{"compound": "aqueous cleavage of the Sn-O bond of Sn(CH3)(OH)2-OSn(OH)2CH3 (a cluster model of a tin-oxo resist) by H2O2 (keeping its O-O bond)", "system": "3 further explicit waters, etchant at 1 mol/L, a path on which the metal first binds the new group", "method": "r2SCAN-D4/SMD//B3LYP-D4", "remark": "this method missed its lab check; the change with temperature is unreliable; the metal has fewer neighbors than in many solids, so may react far more easily than its film; the metal may hold too few waters; ωB97M-V's barriers on metals are below measured ones; forms with a further bridge, which can be much lower, were left out", "log10 of the Eyring rate constant per bond (s⁻¹) at 80 °C and 1 M etchant": 8.9}